Simulation summary

Formula	Space group	Case	Method	Effective mass of electrons [m_e]
triclinic C10H6Te2	P-1, no. 2	at 0.5 GPa	PBEsol+D3(BJ)	1.68
Zn2HgS2Te	I-4m2	at 6 GPa	DFT-PBEsol	0.09
monoclinic TaMg2N3	C2/c, no. 15	+1.5% axial strain in the [010] direction	mBEEF	0.64
rhombohedral ZnSiO3	R32, no. 155	(0001) plane strained biaxially by -0.5%	DFT-r2SCAN	0.34
orthorhombic C3H5I5NNb	Pna21, no. 33	-	r2SCAN+rVV10	3.57
Sr2CaZr3O9	Pm	-	r2SCAN+D3(BJ)	0.76
PtS	P42/mmc	+0.75% biaxial strain in the (001) plane	DFT (LDA)	1.06
tetragonal TiZr3Ca4O12	P4/mmm, no. 123	at 2 GPa	DFT-r2SCAN	0.75